First-principles data

formula; space group; theory; hole effective density of states (Nv) at 300 K [cm^-3]; E(VB) − E(VB−1) in the spin channel of the valence-band maximum [eV]; E_VBM − E_VBM(opposite spin) [eV]
Ba2YbTaO6; R-3, No. 148; r2SCAN meta-GGA; 1.9e+20; 0.00; 0.44
Rb2LiHg3F12; R-3, No. 148; r2SCAN meta-GGA; 7.8e+20; 0.00; 0.94